DFT results

FeNi3Al4 [P4/mmm, no. 123], +2.4% equibiaxial strain in (100), other strain components zero; DFT-HSE06 (remark: without LO-TO splitting); highest optical phonon frequency at Γ: 404 1/cm
RuRhPt2Al4 [P4mm, no. 99]; DFT-HSE06; calculated energy gap: 0.00 eV
W2P3 [P-6m2, no. 187]; DFT-PBEsol (remark: without LO-TO splitting); highest optical phonon frequency at Γ: 549 1/cm
Ca2ZnAl [Cmcm, no. 63]; DFT-r2SCAN; volume: 24.8 A^3/atom